DFT results

Compound, System, Functional, Remark, Result
amorphous SiOCN with 11 at.% H (Si40O40N18C10H14 model), "one Kr atom, bottleneck in one cell, ring of 9 Si + 6 N + 3 O, center 1.64 Å from the closest atom of the pristine glass, closest contact d(Kr–H) = 2.42 Å", r2SCAN on r2SCAN+rVV10 geometries, not checked against measurements; the glass is a bond-switching model, "permeation barrier (highest point on the lowest-barrier path through the glass, relative to the free gas) 1.80 eV; migration energy Em (deepest site to the peak of the lowest-barrier path across the glass) 1.87 eV"
amorphous TiO2 network, "one He atom, at the migration bottleneck of one glass model, centred 1.77 Å from the nearest atom before gas insertion, tightest contact 2.03 Å from guest He to host O", PBE0-D3(BJ) on r2SCAN+rVV10 geometries, not checked against measurements; a learned potential made the glass; what the saddle joins is unconfirmed; the barrier is only a lower bound for its path, "permeation barrier (highest point on the lowest-barrier path through the glass, relative to the free gas) 1.28 eV; migration energy Em (deepest site to the peak of the lowest-barrier path across the glass) 1.14 eV"
"a-C:H (36 at.% H, C96H54)", "one N2 molecule, at the diffusion bottleneck of one model cell, within a ring of 17 carbon atoms, centred 1.58 Å from the nearest atom of the undistorted glass, with a closest contact of 2.01 Å between N and H", rev-vdW-DF2 on r2SCAN+rVV10 geometries, "not checked against measurements; the glass is a bond-switching model; for the intact gas, which may also react with the glass", "permeation barrier (highest point on the lowest-barrier path through the glass, relative to the free gas) 2.01 eV; migration energy Em (deepest site to the peak of the lowest-barrier path across the glass) 2.06 eV"
hydrogenated a-Si containing 10 atomic percent hydrogen (represented by H12Si108), "one HF molecule, bottleneck site of one cell, centred 1.39 Å from the nearest atom of the original gas-free glass, encircled by 16 Si ring atoms, nearest contact hydrogen to hydrogen at 1.22 Å", rev-vdW-DF2 on r2SCAN+rVV10 geometries, "not checked against measurements; a learned potential made the glass; for the intact gas, which may also react with the glass", "permeation barrier (highest point on the lowest-barrier path through the glass, relative to the free gas) 0.75 eV; migration energy Em (deepest site to the peak of the lowest-barrier path across the glass) 1.01 eV"
amorphous SiO2 network, "one HF molecule, closest guest–host pair H···O at 2.42 Å, in one cell's bottleneck, bounded by a ring of 10 Si plus 10 O and centred 2.52 Å from the nearest atom of the glass without the guest", PBE0-D3(BJ) on r2SCAN+rVV10 geometries, not checked against measurements; a learned potential made the glass; a lower path may be missing, "permeation barrier (highest point on the lowest-barrier path through the glass, relative to the free gas) -0.17 eV; migration energy Em (deepest site to the peak of the lowest-barrier path across the glass) 0.24 eV"
hydrogenated amorphous silicon carbide (SiC:H) with 42% H (modelled as Si40C44H60), "one CH4 molecule, at one cell's bottleneck, centred 1.55 Å from the nearest atom of the undisturbed glass, closest contact H to H 1.59 Å", PBE0-D3(BJ) on r2SCAN+rVV10 geometries, not checked against measurements; the glass is a bond-switching model, "permeation barrier (highest point on the lowest-barrier path through the glass, relative to the free gas) 1.42 eV; migration energy Em (deepest site to the peak of the lowest-barrier path across the glass) 1.40 eV"
a-SiCN:H with 21 at.% H (modeled as Si46N32C26H28), "one NO molecule, bottleneck in one cell, ring of 11 Si + 7 C + 4 N, center 1.89 Å from the closest atom of the pristine glass, closest contact d(O–H) = 2.05 Å", r2SCAN+rVV10, "not checked against measurements; the glass is a bond-switching model; the search can miss sites where the gas takes an electron or reacts; for the intact gas, which may also react with the glass", "permeation barrier (highest point on the lowest-barrier path through the glass, relative to the free gas) 0.29 eV; migration energy Em (deepest site to the peak of the lowest-barrier path across the glass) 0.65 eV; zero-point energy correction to the permeation barrier 0.03 eV"
amorphous Si2N2O network, "one Kr atom, at the bottleneck of one cell, ring of 6 Si, 5 N and 1 O atoms, centered 1.81 Å from the nearest atom of the unperturbed glass, shortest contact Kr–N 2.46 Å", r2SCAN+rVV10, not checked against measurements; a learned potential made the glass, "permeation barrier (highest point on the lowest-barrier path through the glass, relative to the free gas) 5.95 eV; migration energy Em (deepest site to the peak of the lowest-barrier path across the glass) 4.55 eV; zero-point energy correction to the permeation barrier 0.03 eV"
x = 1.75 composition of a-SiOₓ modeled by Si40O70, "one Ar atom, closest guest–host pair Ar···O at 2.62 Å, in one cell's bottleneck, bounded by a ring of 7 Si plus 6 O and centred 2.17 Å from the nearest atom of the glass without the guest", r2SCAN+rVV10, not checked against measurements; the glass is a bond-switching model, "permeation barrier (highest point on the lowest-barrier path through the glass, relative to the free gas) 1.40 eV; migration energy Em (deepest site to the peak of the lowest-barrier path across the glass) 1.70 eV; zero-point energy correction to the permeation barrier 0.03 eV"
BPSG dielectric containing three boron and two phosphorus atoms per 14 silicon atoms (represented by Si28B6P4O75), "one HF molecule, at the bottleneck window of one cell, a ring made up of 9 Si, 2 B, 2 P and 13 O, centered 2.33 Å from the nearest atom of the guest-free glass, shortest contact r(H···O) = 1.65 Å", rev-vdW-DF2 on r2SCAN+rVV10 geometries, "not checked against measurements; the glass is a bond-switching model; for the intact gas, which may also react with the glass", "permeation barrier (highest point on the lowest-barrier path through the glass, relative to the free gas) -0.05 eV; migration energy Em (deepest site to the peak of the lowest-barrier path across the glass) 0.73 eV"
amorphous Si4O5N2 network, "one HF molecule, at the migration bottleneck of one glass model, centred 1.86 Å from the nearest atom before gas insertion, tightest contact 1.43 Å from guest H to host O", rev-vdW-DF2 on r2SCAN+rVV10 geometries, "not checked against measurements; a learned potential made the glass; for the intact gas, which may also react with the glass; the gas reacts beyond the saddle", "permeation barrier (highest point on the lowest-barrier path through the glass, relative to the free gas) 0.41 eV; migration energy Em (deepest site to the peak of the lowest-barrier path across the glass) 0.92 eV"
organosilicate glass (SiCOH) with one methyl group to three Si (modelled as Si30C10O55H30), one HCl molecule, r2SCAN on r2SCAN+rVV10 geometries, "not checked against measurements; the glass is a bond-switching model; in some cells one of the path's saddles is unconfirmed, so the barrier may be too low, or the top is approximate, as no saddle converged, or what the saddle joins is unconfirmed, or a lower path may be missing", "permeation energy barrier ΔE_perm (top of the easiest pathway through the glass, with the free gas as zero), median value for 5 cells 0.64 eV; migration barrier from the lowest-energy site to the highest saddle point on the most favorable path through the glass, median across 5 simulation cells 0.86 eV"
organosilicate glass (SiCOH) with two methyl groups to three Si (modelled as Si27C18O45H54), "one Cl2 molecule, at one cell's bottleneck, centred 1.81 Å from the nearest atom of the undisturbed glass, closest contact Cl to H 2.61 Å", r2SCAN on r2SCAN+rVV10 geometries, "not checked against measurements; the glass is a bond-switching model; for the intact gas, which may also react with the glass; a lower path may be missing; the top is approximate, as no saddle converged", "permeation barrier (highest point on the lowest-barrier path through the glass, relative to the free gas) 1.08 eV; migration energy Em (deepest site to the peak of the lowest-barrier path across the glass) 1.06 eV"
organosilicate glass (SiCOH) with CH2 as a quarter of its bridges (modelled as Si32C16O48H32), "one HCl molecule, at one cell's bottleneck, centred 1.45 Å from the nearest atom of the undisturbed glass, closest contact H to O 1.93 Å", rev-vdW-DF2 on r2SCAN+rVV10 geometries, "not checked against measurements; the glass is a bond-switching model; what the saddle joins is unconfirmed; a lower path may be missing; the top is approximate, as no saddle converged", "permeation barrier (highest point on the lowest-barrier path through the glass, relative to the free gas) 0.56 eV; migration energy Em (deepest site to the peak of the lowest-barrier path across the glass) 1.10 eV"
phosphosilicate glass with one P to eight Si (modelled as Si32P4O74), one CO2 molecule, r2SCAN+rVV10, "not checked against measurements; the glass is a bond-switching model; in some cells what the saddle joins is unconfirmed, or the barrier is only a lower bound for its path", "permeation energy barrier ΔE_perm (top of the easiest pathway through the glass, with the free gas as zero), median value for 5 cells 0.64 eV; activation energy for permeation with ZPE correction (peak of the most favourable route through the glass, measured from the free gas, median across 5 cells) 0.69 eV; migration barrier from the lowest-energy site to the highest saddle point on the most favorable path through the glass, median across 5 simulation cells 1.19 eV; ZPE-corrected diffusion barrier (highest point on the lowest-barrier path through the glass, relative to the most stable site, median of 5 cells) 1.20 eV"
amorphous SiBCN with 8% H (modelled as Si28B24N54C8H10), "one CO molecule, at one cell's bottleneck, in a ring of 8 Si, 3 B and 11 N atoms, centred 2 Å from the nearest atom of the undisturbed glass, closest contact O to H 2.20 Å", rev-vdW-DF2 on r2SCAN+rVV10 geometries, "not checked against measurements; the glass is a bond-switching model; for the intact gas, which may also react with the glass", "permeation barrier (highest point on the lowest-barrier path through the glass, relative to the free gas) 1.14 eV"
amorphous fluorinated silicon oxide (SiOF) with 7 at.% fluorine (simulation cell Si36F8O68), "one NH3 molecule, bottleneck in one glass cell, ring composition 10 Si + 10 O, center-to-nearest-atom distance 1.72 Å in the unperturbed host, shortest contact r(N···Si) = 2.00 Å", r2SCAN on r2SCAN+rVV10 geometries, not checked against measurements; the glass is a bond-switching model, "permeation barrier (highest point on the lowest-barrier path through the glass, relative to the free gas) 0.46 eV; migration energy Em (deepest site to the peak of the lowest-barrier path across the glass) 0.71 eV"
"a-SiN:H ([H] = 20 at.%, cell composition Si44N62H26)", "one HF molecule, diffusion bottleneck in a single cell, Si7N7 ring, centred 0.88 Å from the closest atom of the pristine glass, closest contact H···H at 1.09 Å", r2SCAN+rVV10, "not checked against measurements; the glass is a bond-switching model; for the intact gas, which may also react with the glass", "permeation barrier (highest point on the lowest-barrier path through the glass, relative to the free gas) 2.19 eV; migration energy Em (deepest site to the peak of the lowest-barrier path across the glass) 3.12 eV; zero-point energy correction to the permeation barrier 0.04 eV"
amorphous ZrO2, "one H2 molecule, at one cell's bottleneck, in a ring of 4 Zr and 4 O atoms, centred 1.66 Å from the nearest atom of the undisturbed glass, closest contact H to O 1.57 Å", r2SCAN+rVV10, "not checked against measurements; a learned potential made the glass; for the intact gas, which may also react with the glass", "permeation barrier (highest point on the lowest-barrier path through the glass, relative to the free gas) 2.06 eV; migration energy Em (deepest site to the peak of the lowest-barrier path across the glass) 1.73 eV; zero-point energy correction to the permeation barrier 0.20 eV"
amorphous AlN network, "one Ar atom, closest guest–host pair Ar···N at 2.36 Å, in one cell's bottleneck, bounded by a ring of 5 Al plus 5 N and centred 1.68 Å from the nearest atom of the glass without the guest", r2SCAN+rVV10, not checked against measurements; a learned potential made the glass; bonds of the glass change; a lower path may be missing, "permeation barrier (highest point on the lowest-barrier path through the glass, relative to the free gas) 7.47 eV; migration energy Em (deepest site to the peak of the lowest-barrier path across the glass) 4.12 eV; zero-point energy correction to the permeation barrier 0.04 eV"
"amorphous SiOC (9 at.% C, no H, modeled as Si42C10O64)", "one H2O molecule, at one supercell's bottleneck, ringed by 7 Si, 2 C and 5 O atoms and centred 1.54 Å from the nearest atom of the empty host, with a closest H–O contact of 1.69 Å", r2SCAN on r2SCAN+rVV10 geometries, "not checked against measurements; the glass is a bond-switching model; for the intact gas, which may also react with the glass", "permeation barrier (highest point on the lowest-barrier path through the glass, relative to the free gas) 0.98 eV; migration energy Em (deepest site to the peak of the lowest-barrier path across the glass) 1.39 eV"
Si22C22O33H66 model of organosilicate glass (SiCOH) with a methyl-to-silicon ratio of 1, "one Ne atom, at the migration bottleneck of one glass model, centred 1.28 Å from the nearest atom before gas insertion, tightest contact 2.22 Å from guest Ne to host H", r2SCAN on r2SCAN+rVV10 geometries, not checked against measurements; the glass is a bond-switching model, "permeation barrier (highest point on the lowest-barrier path through the glass, relative to the free gas) 0.33 eV; migration energy Em (deepest site to the peak of the lowest-barrier path across the glass) 0.36 eV"
amorphous Al3O3N network, "one Ar atom, one cell's bottleneck, ring atoms: 7 Al + 2 N + 5 O, center to nearest atom of undisturbed glass: 0.81 Å, shortest contact: Ar–Al 2.39 Å", PBE0-D3(BJ) on r2SCAN+rVV10 geometries, not checked against measurements; a learned potential made the glass; bonds of the glass change; a lower path may be missing, "permeation barrier (highest point on the lowest-barrier path through the glass, relative to the free gas) 5.55 eV; migration energy Em (deepest site to the peak of the lowest-barrier path across the glass) 4.58 eV"
amorphous HfSiO4 network, "one triplet O2 molecule, bottleneck of one supercell, Hf4Si2O6 ring, centered 1.99 Å from the nearest atom of the pristine host, shortest guest–host distance 2.45 Å for O···O", r2SCAN on r2SCAN+rVV10 geometries, not checked against measurements; a learned potential made the glass; the search can miss sites where the gas takes an electron or reacts, "permeation barrier (highest point on the lowest-barrier path through the glass, relative to the free gas) 1.21 eV; migration energy Em (deepest site to the peak of the lowest-barrier path across the glass) 1.36 eV"
amorphous Al2SiO5 network, "one Ar atom, at one supercell's bottleneck, ringed by 5 Al, 2 Si and 7 O atoms and centred 1.48 Å from the nearest atom of the empty host, with a closest Ar–O contact of 2.46 Å", r2SCAN on r2SCAN+rVV10 geometries, not checked against measurements; a learned potential made the glass; bonds of the glass change, "permeation barrier (highest point on the lowest-barrier path through the glass, relative to the free gas) 2.80 eV"
amorphous TiSi2O6 network, "one H2 molecule, at one supercell's bottleneck, ringed by 1 Ti, 7 Si and 8 O atoms and centred 1.78 Å from the nearest atom of the empty host, with a closest H–O contact of 2.24 Å", PBE0-D3(BJ) on r2SCAN+rVV10 geometries, not checked against measurements; a learned potential made the glass, "permeation barrier (highest point on the lowest-barrier path through the glass, relative to the free gas) 0.32 eV; migration energy Em (deepest site to the peak of the lowest-barrier path across the glass) 0.49 eV"